Within HISS, the (110) surface of V2CrMn (space group Fm-3m) (film 8.1 angstroms in thickness) is found to have a calculated electronic band gap of 0.00 eV.
Within r2SCAN, the (110) surface of FeCoGaSi (space group F-43m) (7.9 Å film) is found to have a calculated electronic band gap of 0.00 eV.
The (11-20) surface of RbMgSbBr6 (space group P312) (film 3.5 angstroms in thickness) was studied in HSEsol (remark: doubtful: the cell's symmetry or starting geometry may have kept it from a lower structure), where its calculated electronic band gap equals 2.84 eV.
The (110) surface of MgZr2Ti (space group P4/mmm) (4.3 Å film) was studied in r2SCAN, where its calculated electronic band gap equals 0.00 eV.